Calculated properties

Nb2Co5NiAl4 in I4/mmm
functional: DFT (PBEsol)
frequency of the lowest Γ-point optical mode (negative values denote imaginary frequencies): 135.4 cm⁻¹